Simulation summary

Q: What does r2SCAN give for LaPdMnGe2 [I-4m2] (+2% biaxial strain in the (110) plane, other dimensions held)?
A: The theoretical band gap is 0.00 eV.

Task: estimate the PBEsol result for rock-salt potassium fluoride.
Answer: theoretical band gap 6.15 eV
In experiments on it, the band gap is 10.8 eV.